the aqueous equilibrium [Pt(H2O)4]²⁺ + SO4²⁻ ⇌ [Pt(SO4)(H2O)3] + H2O, ligand, in any protonation state: sulfate; ωB97M-V/SMD//B3LYP-D4 with 12 explicit outer waters plus a DLPNO-CCSD(T) correction found without them (remark: the same calculation in ωB97M-V/SMD missed its lab check; the method's mean absolute error on like measurements is 2.3 log units); log10 of the binding constant at 25 °C 5.9
displacement of H2O from neutral [AgI(H2O)] by I⁻ in water to give the [AgI2]⁻ anion; LC-ωPBE-D3(BJ)/SMD//B3LYP-D4 with no outer waters (remark: the same calculation in ωB97M-V/SMD missed its lab check; the method's mean absolute error on like measurements is 8.8 log units); log10 of the binding constant at 25 °C 10.3
aqueous-phase ligand substitution step [Ru(NH3)(H2O)5]²⁺ + NH3 ⇄ [Ru(NH3)2(H2O)4]²⁺ + H2O; r2SCAN-D4/SMD//B3LYP-D4 with no outer waters (remark: the same calculation in ωB97M-V/SMD missed its lab check; the method's mean absolute error on like measurements is 8.8 log units); log10 of the binding constant at 25 °C 9.5
the aqueous equilibrium [Fe(H2O)6]³⁺ + C2H6O7P2²⁻ ⇌ [Fe(C2H7O7P2)(OH)(H2O)4]⁺ + H2O, ligand, in any protonation state: 1-hydroxyethane-1,1-diphosphonate; r2SCAN-D4/SMD//B3LYP-D4 with no outer waters (remark: the same calculation in ωB97M-V/SMD missed its lab check; the method's mean absolute error on like measurements is 8.8 log units); log10 of the binding constant at 25 °C 26.3
displacement of H2O from neutral [MoF5(H2O)] by F⁻ in water to give the [MoF6]⁻ anion; r2SCAN-D4/SMD//B3LYP-D4 with no outer waters (remark: the same calculation in ωB97M-V/SMD missed its lab check; the method's mean absolute error on like measurements is 8.8 log units); log10 of the binding constant at 25 °C 25.6
NO3⁻ binding to [Cr(H2O)6]³⁺ in water (giving [Cr(NO3)(H2O)5]²⁺ + H2O), ligand, in any protonation state: nitrate; PBE0-D3(BJ)/SMD//B3LYP-D4 with 12 explicit outer waters (remark: the same calculation in ωB97M-V/SMD missed its lab check; the method's mean absolute error on like measurements is 2.2 log units); log10 of the binding constant at 25 °C -2.2
[Pt(H2O)4]²⁺ + C2H8N2 = [Pt(C2H8N2)(H2O)2]²⁺ + 2 H2O (aqueous), ligand, in any protonation state: ethylenediamine; ωB97M-V/SMD//B3LYP-D4 with 12 explicit outer waters (remark: this method missed its lab check; the method's mean absolute error on like measurements is 1.8 log units; a structure keeps a stray imaginary mode); log10 of the binding constant at 25 °C 27.8; standard Gibbs energy of reaction at 25 °C -158.8 kJ/mol
aqueous complexation reaction [Ag(H2O)4]⁺ + Cl⁻ = [AgCl(H2O)3]⁰ + H2O; r2SCAN-D4/SMD//B3LYP-D4 with 12 explicit outer waters (remark: the same calculation in ωB97M-V/SMD missed its lab check; the method's mean absolute error on like measurements is 1.9 log units); log10 of the binding constant at 25 °C 1.9